* Au3Pd2 (C2/c, No. 15): r2SCAN meta-GGA net magnetization 0.00 μ_B/atom
* Y3SiSe2 (Immm, No. 71), (010) face: r2SCAN meta-GGA work function φ 2.62 eV
* Zn2TiLi (Fm-3m, No. 225): DFT (PBEsol) volume 14.2 Å^3/atom
* Ta5Se8 (P-3m1, No. 164): optB86b-vdW computed energy gap 0.00 eV
* ZnBe3Se4 (Pmm2), carriers: holes: a thermal average over PBEsol's bands (fitted to HSE06's, with spin-orbit coupling) HSE06 hole conductivity mass m*_cond 0.568 mₑ
* fcc tin: r2SCAN+rVV10 E_form 0.19 eV per atom [observed: Sn (gray, Fd-3m): formation enthalpy -2 kJ/mol, or -0.021 eV/atom (298.15 K)]
* Ni9O14 (R3, No. 146): r2SCAN+U incompressibility 200 GPa
* Al3Mg (P4/mmm, No. 123), (103) face: r2SCAN meta-GGA specific surface energy 0.91 J m-2
* Pb12Bi2Se15 (Cmcm): HSE06 hybrid DFT computed energy gap 0.62 eV
* CdAs (Pbca, No. 61): r2SCAN+rVV10 shear modulus 27 GPa, modulus of elasticity 70 GPa
* Al3ZnMnSb3Te2 (R3m, No. 160): r2SCAN+rVV10 E_form -0.34 eV per atom
* TiVO4 (Aem2): r2SCAN meta-GGA E_form -2.90 eV per atom
* InThBaP3 (Cmcm, No. 63): r2SCAN meta-GGA net magnetization 0.00 μ_B/atom
* I-copper tungsten selenide: TASK TASK-calculated energy separation between the lowest direct gap and the fundamental gap 0.18 eV
* Al4Ni2ZrSi (I4/mmm, No. 139), (116) face, spin-restricted: r2SCAN+rVV10 specific surface energy 1.75 J m-2
* NbTiO3N (P2_1, No. 4): r2SCAN meta-GGA r2SCAN high-frequency relative permittivity 8.28
* Nb4Zr4AgBa4K3O24 (P-43m, No. 215), temperature: 300: Boltzmann equation in the hybrid HSE06 mean phonon thermal conductivity at room temperature from Boltzmann transport with the HSE06 hybrid functional 4.05 W/(m K), lowest directional lattice thermal conductivity at room temperature from the Boltzmann transport equation with HSE06 4.05 W/(m K), ratio of maximum to minimum directional lattice thermal conductivity at room temperature from the Boltzmann transport equation with HSE06 1.00, avg. phonon linewidth/frequency (300 K, BTE, HSE06) 3.53 %
* inverse spinel magnesium indium oxide (Imma, No. 74): HSE06, with r2SCAN's spin-orbit correction computed photodiode band gap 2.97 eV
* Ni6FeMn (Fm-3m, No. 225): r2SCAN meta-GGA volume 11.0 Å^3/atom
* InCrTe2 (P-3m1): r2SCAN meta-GGA net magnetization 0.00 μ_B/atom
* La2SrSi2S2 (R-3m, No. 166): DFT (PBEsol) D_calc 4.89 g cm⁻³, decomposition energy ΔE_d (compound minus competing phases) -11 meV/atom, density of states at the Fermi level 0.26 per eV per atom
* Ga2NaKSb8 (Pmn2_1, No. 31), (001) face: r2SCAN+rVV10 (remark: may be polar) specific surface energy 0.53 J m-2
* AlAuS2 (I-42d, No. 122), (211) face: r2SCAN meta-GGA (remark: perhaps lowered by a distortion) specific surface energy 0.26 J m-2
* NiMoP2 (P6_3/mmc, No. 194): r2SCAN meta-GGA net magnetization 0.00 μ_B/atom